Simulation summary

r2SCAN run on Si on C's site near the interface of nitrided SiO2 on the polar faces of 4H-SiC, 3.1 Å into the 4H-SiC from interface 2, the C face, (000-1), of 4H-SiC against nitrided SiO2, at a site bonded to 4 Si (remark: one site in one model; one charge is only metastable; includes a wider rearrangement of the stack; not converged with the cell's size; the same calculation in HSE06 missed its lab check) finished: transition level above valence band of 4H-SiC (+4/+3) = -0.05 eV, transition level above valence band of 4H-SiC (+4/+1) = -0.09 eV
HSE06 run on an O vacancy near the interface of Al2O3 on 4H-SiC(0001), 0.8 Å into the amorphous Al2O3 from interface 1, the Si face, (0001), of 4H-SiC against Al2O3 (remark: one site in one model; includes a wider rearrangement of the stack; a lower structure may be missing; this method missed its lab check) finished: transition level above valence band of 4H-SiC (+2/0) = 1.13 eV